First-principles data

HSE06 with spin-orbit coupling predicts that SrWON2 [P31] has a HSE06 lowest direct band gap minus fundamental band gap, both including spin–orbit coupling of 0.28 eV. HSE06 with spin-orbit coupling predicts that BiBO<sub>3</sub> [Cc] has a HSE06 lowest direct band gap minus fundamental band gap, both including spin–orbit coupling of 0.12 eV, a valence-band-edge valley splitting calculated with HSE06 of 117 meV and a proportion of Rashba-type spin texture at the CB edge calculated with HSE06 of 81 %.